At the LDA level, N3Sc2Y in I4/mmm, No. 139 shows a mean atomic volume of 12.0 Å³ per atom.